Simulation summary

| crystal | space group | case | theory | remark | result |
|---|---|---|---|---|---|
| Mg2 Pb5 Se2 Te5 | R3m | - | SevenNet-0 (machine-learned potential) | - | mean atomic volume 31.1 Å³ per atom |
| Fe2 Ni3 Pd5 | C2/m | - | EAM (force field) | - | G_Hill 45.64 GPa; modulus of elasticity (Hill average) 125.5 GPa; ν (Hill average) 0.375; v_L (polycrystal) 4.705 km s⁻¹; polycrystalline shear wave velocity 2.105 km s⁻¹; Debye temperature Θ_D from the average sound velocity 299.0 K |
| Bi2 Ga1 Mg1 Mn4 Pd8 | C2/m | - | PBEsol+DMFT | - | maximum PM-phase persistent d-shell moment 3.954 μ_B; largest instantaneous d-shell magnetic moment 4.032 μ_B |
| O6 Pt1 Sr2 Ti1 | I4/m | - | SevenNet-l3i5+D3(BJ) (machine-learned potential) | - | formation enthalpy -2.40 eV/atom |
| In5Zn | Pmma | - | MACE-MPA-0 (machine-learned potential) | without LO-TO splitting | highest phonon wavenumber at q = 0 (without LO–TO splitting) 135 1/cm |
| Co1 Cu1 Ti6 | I4/mmm | - | PBEsol | - | electronic density of states near the Fermi level (within about 0.2 eV) 0.997 states/eV per atom; G_Hill 57.67 GPa; modulus of elasticity (Hill average) 151.9 GPa; C11 206.5 GPa; C12 101.7 GPa; C13 116.2 GPa |
| L21-TiNi2Al | - | +1.6% biaxial strain parallel to (001) | MACE-MPA-0 (machine-learned potential) | - | mean atomic volume 12.8 Å³ per atom |
| Be2 Cd3 S4 Te1 | R3m | - | r2SCAN | - | mass density 4.479 g/cm³; mean nearest-neighbour distance 2.386 Å; unit cell dimension a 3.977 Å; unit-cell parameter c 49.63 Å; average nearest-neighbor distance at the 4-coordinate Be site 2.368 Å |
| F1 Te1 Y1 | P6_3/mmc | - | TASK | - | CBM effective mass 0.48 m_0 |
| C1 Hf2 | Pnma | - | r2SCAN | - | mean atomic volume 16.3 Å³ per atom |
| B2 Ir1 Ru1 Sc1 | I-4m2 | - | MACE-MPA-0 (machine-learned potential) | - | C44 80.63 GPa; ν (Hill average) 0.294; v_L (polycrystal) 5.479 km s⁻¹; polycrystalline shear wave velocity 2.958 km s⁻¹; Debye temperature Θ_D from the average sound velocity 426.8 K |
| Ru1 Sb4 | C222_1 | - | HSE12s+SOC | - | computed band gap 0.85 eV |
| Al6 B1 N8 Sc1 | P3m1 | - | HSE06 | - | formation enthalpy -1.32 eV/atom |
| Al1 Co6 Sn5 | Cmmm | - | HSE06 | - | magnetic moment per atom 0.47 μ_B/atom |
| ordered GeS0.5Te1.5 | P-3m1 | - | rev-vdW-DF2 | - | mass density 6.088 g/cm³; mean nearest-neighbour distance 2.764 Å; unit cell dimension a 8.025 Å; unit-cell parameter c 5.479 Å; average nearest-neighbor distance at the 6-coordinate Ge site 2.818 Å |
| Al4 Co1 Ir1 Rh2 | R-3m | - | LAK | doubtful: it includes the strain energy of another functional's geometry | formation enthalpy -0.92 eV/atom |
| TiMnCoGa | F-43m | -0.8% biaxial strain in the (001) plane | r2SCAN | doubtful | magnetic moment per atom 1.07 μ_B/atom |
| ordered Cd0.25Zn0.75Se | I-42m | - | PBEsol | - | formation enthalpy -0.63 eV/atom |
| Mo1 S1 Sc2 | R-3m | - | PBEsol | - | lowest ω_opt(Γ) (< 0 if imaginary) -54.99 1/cm |
| Cl6 Cr1 Cs2 Pb1 | Fm-3m | AFM, alternating (001) planes | PBEsol | - | magnetic moment per atom 0.00 μ_B/atom |
| Hf1 Te6 Ti2 | P-31m | -1.2% biaxial strain parallel to (0001) | r²SCAN+D3(BJ) | - | relative change in the (0001) interplanar spacing 0.821 % |
| Mg4 S1 Te5 Zn2 | P3m1 | constrained to the Mg4Sn2STe5 lattice | LDA | - | electronic density of states near the Fermi level (within about 0.4 eV) 0.244 states/eV per atom |
| Hf3 Nb3 Pt2 | Pmm2 | -1.5% strain applied along the [010] axis | HSE06 | - | mean atomic volume 18.1 Å³ per atom |
| Co1 Si1 Zr1 | Pnma | -1.5% biaxial strain parallel to (100) | HISS | - | mean atomic volume 14.1 Å³ per atom |